* OH-terminated a-SiO₂ (4.1 groups/nm²) following O–H* + Mo[N(CH3)2]4(g) → O–Mo[N(CH3)2]3* + HN(CH3)2(g), reaction Mo(NMe2)3* + H2 → MoH(NMe2)2* + HNMe2, 1.45 nm² cell: optB88-vdW//r²SCAN+rVV10 (remark: not checked against measurements; one patch of a glass that a learned potential made; the slab has a lower form) reaction energy (from the separated reactants to the adsorbed products) 0.27 eV
* anatase TiO2 with 1 Hf for Ti in 8 formula units, (101) film at 0% biaxial strain, space group P-42m: LDA (remark: not checked against measurements) strain energy relative to the stress-free cell 0.0 meV per formula unit, mean in-plane stress (positive if tensile) 0.0 GPa